Computed values

| Crystal | Symmetry | Case | experiment | Functional | Result |
|---|---|---|---|---|---|
| Ga5PAs4 | R3m | - | - | PBE | lattice parameter a 4.029 Å; unit-cell edge length c 49.32 Å; ρ_calc 4.880 g/cm3; average nearest-neighbor distance 2.454 Å; separation of the closest pair of atoms 2.390 Å |
| ordered Mg0.5Zn0.5O | P-6m2 | Li on the Mg site (Li_Mg), 1 in every 8 substituted | - | PBEsol | lattice parameter a 3.477 Å; unit-cell edge length c 4.228 Å; ⟨d⟩ from the doped site to its 5 NNs 2.093 Å; lattice volume change on a per-atom basis -1.124 % |
| barium lanthanum niobium oxide Ba2LaNbO6 | C2/m | - | - | PBE | lattice parameter a 10.61 Å; b lattice parameter 6.137 Å; unit-cell edge length c 6.205 Å |
| 10H-PbI2 | - | - | PbI2 (hexagonal (brucite type), P-3m1): density 6.16 g/cm³ | PBE+D3(BJ) | lattice parameter a 4.557 Å; unit-cell edge length c 34.93 Å; ρ_calc 6.093 g/cm3; average nearest-neighbor distance 3.240 Å; mean layer spacing 6.986 Å |
| C3 Nb1 Si2 | P3m1 | - | - | PBEsol | lattice parameter a 3.152 Å; unit-cell edge length c 8.057 Å |
| ordered W0.5Mo0.5Se0.25Te1.75 | P3m1 | In on the Mo site (In_Mo) (site 2 of 2), 1 in every 6 substituted | - | rev-vdW-DF2 | lattice parameter a 3.533 Å; unit-cell edge length c 28.04 Å; ⟨d⟩ from the doped site to its 6 NNs 2.957 Å; lattice volume change on a per-atom basis 2.018 % |
| ordered Y2Hf0.5Zr0.5O5 | Amm2 | - | - | PBE | lattice parameter a 10.91 Å; b lattice parameter 4.117 Å; unit-cell edge length c 11.23 Å |
| InBP2 | P3m1 | - | - | r2SCAN | lattice parameter a 3.643 Å; unit-cell edge length c 6.309 Å |
| scandium indium gallium nitride Sc3InGa2N6 | Cm | Si on the In site (Si_In), 1 in every 4 substituted | - | PBEsol | lattice parameter a 16.05 Å; b lattice parameter 3.130 Å; unit-cell edge length c 5.389 Å; ⟨d⟩ from the doped site to its 6 NNs 2.006 Å; lattice volume change on a per-atom basis -1.638 % |
| L11 PtCu | R-3m | - | a = 2.7, c = 12.9 Å (L1_1 (rhombohedral, ordered)); PtCu (hongshiite, R-3m): density 15.63 g/cm³ | PBE | lattice parameter a 2.730 Å; unit-cell edge length c 12.95 Å; ρ_calc 15.41 g/cm3; average nearest-neighbor distance 2.673 Å; separation of the closest pair of atoms 2.673 Å |
| α-NiS | - | - | a = 9.616 Å (hexagonal), density 5.5 g/cm³ (NiAs type) | PBE | lattice parameter a 3.449 Å; unit-cell edge length c 5.192 Å; ρ_calc 5.634 g/cm3; average nearest-neighbor distance 2.377 Å; separation of the closest pair of atoms 2.377 Å |
| B2 RuAl | - | In on the Al site (In_Al), 1 in every 16 substituted | - | PBEsol | lattice parameter a 2.991 Å; ⟨d⟩ from the doped site to its 8 NNs 2.640 Å; lattice volume change on a per-atom basis 1.518 % |